DFT results

Experimentally, unstrained Fe0.5Ni0.5 (alloy, Fm-3m) has an ordered moment of 2.54 μB (single crystal, for Fe, 300 K, disordered, neutron scattering). L10 FeNi (under uniaxial strain of -3% in the [100] direction) was studied in WC, where its density of states N(E) averaged over approximately E_F ± 0.2 eV equals 0.653 states/eV per atom, its ⟨v_F⟩ equals 4.429 10⁵ m/s, its spin polarization near the Fermi level equals -30.00 % and its largest atomic spin magnetic moment equals 2.575 Bohr magnetons.
NiZnNbTa (P4mm) was studied in AM05, where its density of states N(E) averaged over approximately E_F ± 0.2 eV equals 0.844 states/eV per atom and its ⟨v_F⟩ equals 3.367 10⁵ m/s.
Within PBEsol, CuCd (P-6m2) (with the lattice vectors of AuCu) is found to have a density of states N(E) averaged over approximately E_F ± 0.2 eV of 0.294 states/eV per atom and a ⟨v_F⟩ of 11.68 10⁵ m/s.
ZrTaAlC (P63mc) was studied in r2SCAN, where its density of states N(E) averaged over approximately E_F ± 0.2 eV equals 0.327 states/eV per atom.
Within r2SCAN, Cd2CaGeSi (I4mm) is found to have a density of states N(E) averaged over approximately E_F ± 0.2 eV of 0.378 states/eV per atom, a Drude plasma energy ħω_p averaged over directions of 4.308 eV, a ħω_p,ab of 3.910 eV, a Drude plasma energy ħω_p along the c axis of 5.009 eV, a direction-averaged ρλ of 17.86 10⁻¹⁶ Ω m² and a basal-plane ρλ of 24.04 10⁻¹⁶ Ω m².
Within WC, MgLuNi2P2 (P-3m1) is found to have a density of states N(E) averaged over approximately E_F ± 0.2 eV of 0.406 states/eV per atom.
Within N12-SX, TiHf2Se3Te3 (P3m1) (pressure: 1.5 GPa) is found to have a density of states N(E) averaged over approximately E_F ± 0.2 eV of 0.165 states/eV per atom.
Within PBEsol, C11b PdTi2 (biaxial ε_∥ = +1.5%, (110) plane) is found to have a density of states N(E) averaged over approximately E_F ± 0.2 eV of 0.644 states/eV per atom, a ⟨v_F⟩ of 4.049 10⁵ m/s, a strain energy per atom of 5.265 meV atom⁻¹ and a mean in-plane stress (negative in compression) of 3.464 GPa.
PtCuScMg (P4mm) was studied in rSCAN, where its density of states N(E) averaged over approximately E_F ± 0.2 eV equals 0.482 states/eV per atom.
Within PBEsol, Al2YSr (Amm2) is found to have a density of states N(E) averaged over approximately E_F ± 0.2 eV of 0.643 states/eV per atom, a ⟨v_F⟩ of 3.239 10⁵ m/s, a Voigt–Reuss–Hill shear modulus of 27.28 GPa, an E_VRH of 66.79 GPa, a Drude plasma energy ħω_p averaged over directions of 2.754 eV and a direction-averaged ρλ of 26.85 10⁻¹⁶ Ω m².
Within SCAN, SrPtAs (P-6m2) is found to have a density of states N(E) averaged over approximately E_F ± 0.2 eV of 0.451 states/eV per atom, a ⟨v_F⟩ of 6.450 10⁵ m/s and an energy per atom referenced to the P63/mmc structure of -2.38 meV atom⁻¹.
Within LDA, AlW6Ge (Pm-3) is found to have a density of states N(E) averaged over approximately E_F ± 0.2 eV of 0.449 states/eV per atom.
AlPd2Y (P63/mmc) was studied in LDA, where its density of states N(E) averaged over approximately E_F ± 0.2 eV equals 0.566 states/eV per atom.
Within HSE06, In4N2PAs (Pm) is found to have a density of states N(E) averaged over approximately E_F ± 0.2 eV of 0.105 states/eV per atom.
Within PBEsol, Ba2Ag2Al (Immm) (on the lattice of Sr2Ag2Al) is found to have a density of states N(E) averaged over approximately E_F ± 0.2 eV of 0.639 states/eV per atom.
Cu4MnSe4 (I-42m) (at 4 GPa) was studied in LDA, where its density of states N(E) averaged over approximately E_F ± 0.2 eV equals 0.349 states/eV per atom, its spin polarization near the Fermi level equals 92.99 % and its largest atomic spin magnetic moment equals 3.087 Bohr magnetons.
Within r2SCAN+SOC, AlCuAg (P-3m1) is found to have a density of states N(E) averaged over approximately E_F ± 0.2 eV of 0.213 states/eV per atom.
BaSrZnGe (R3m) was studied in r2SCAN+D3(BJ), where its density of states N(E) averaged over approximately E_F ± 0.2 eV equals 0.396 states/eV per atom and its ⟨v_F⟩ equals 2.621 10⁵ m/s.
Within AM05, Pt5Hf (Cmmm) is found to have a density of states N(E) averaged over approximately E_F ± 0.2 eV of 0.720 states/eV per atom.
Pd7V (I4/mmm) (under uniaxial strain of +1% in the [110] direction) was studied in r2SCAN, where its density of states N(E) averaged over approximately E_F ± 0.2 eV equals 0.867 states/eV per atom, its strain energy per atom equals 0.855 meV atom⁻¹ and its uniaxial stress σ (positive in tension) equals 1.949 GPa.
Within HSE12s, Hf5Cr (Cmmm) is found to have a density of states N(E) averaged over approximately E_F ± 0.2 eV of 0.782 states/eV per atom.
Hf5Mo (Cmmm) (on the lattice of Ta5Mo) was studied in rVV10, where its density of states N(E) averaged over approximately E_F ± 0.2 eV equals 1.145 states/eV per atom.
InNiRuSc (F-43m) was studied in r2SCAN, where its density of states N(E) averaged over approximately E_F ± 0.2 eV equals 0.320 states/eV per atom, its ⟨v_F⟩ equals 3.827 10⁵ m/s, its Drude plasma energy ħω_p averaged over directions equals 3.005 eV and its direction-averaged ρλ equals 25.20 10⁻¹⁶ Ω m².
Mo4InB2P (P-6m2) was studied in LDA (VWN), where its density of states N(E) averaged over approximately E_F ± 0.2 eV equals 0.488 states/eV per atom.
La3As2S (Immm) was studied in LAK, where its density of states N(E) averaged over approximately E_F ± 0.2 eV equals 0.289 states/eV per atom.
HfZr2 (P6/mmm) (-1% biaxial strain in the (0001) plane) was studied in AM05, where its density of states N(E) averaged over approximately E_F ± 0.2 eV equals 0.735 states/eV per atom, its ⟨v_F⟩ equals 4.021 10⁵ m/s, its strain energy per atom equals 3.521 meV atom⁻¹ and its mean in-plane stress (negative in compression) equals -2.518 GPa.
Within r2SCAN, ordered CdSe0.8Te0.2 (R-3m) is found to have a density of states N(E) averaged over approximately E_F ± 0.2 eV of 0.123 states/eV per atom.
Within WC, AlCoIrZr (F-43m) (biaxial ε_∥ = +2.4%, (001) plane) is found to have a density of states N(E) averaged over approximately E_F ± 0.2 eV of 0.378 states/eV per atom, a ⟨v_F⟩ of 3.577 10⁵ m/s, a spin polarization near the Fermi level of 64.53 % and a largest atomic spin magnetic moment of 0.968 Bohr magnetons.
Ni2AgAu (P2/m) was studied in r2SCAN+SOC, where its density of states N(E) averaged over approximately E_F ± 0.2 eV equals 0.912 states/eV per atom, its largest atomic spin magnetic moment equals 0.647 Bohr magnetons and its largest orbital moment magnitude on any atom equals 0.064 Bohr magnetons.
Within r2SCAN, MnCo (Pmma) (at 8 GPa) is found to have a density of states N(E) averaged over approximately E_F ± 0.2 eV of 0.799 states/eV per atom and a ⟨v_F⟩ of 3.219 10⁵ m/s.
Within r2SCAN, SnGe2C (R3m) (biaxial ε_∥ = -1%, (0001) plane) is found to have a density of states N(E) averaged over approximately E_F ± 0.2 eV of 0.044 states/eV per atom, a strain energy per atom of 2.785 meV atom⁻¹ and a mean in-plane stress (negative in compression) of -2.361 GPa.
Within SCAN+rVV10, W3Ta2Nb (P-3m1) is found to have a density of states N(E) averaged over approximately E_F ± 0.2 eV of 0.689 states/eV per atom.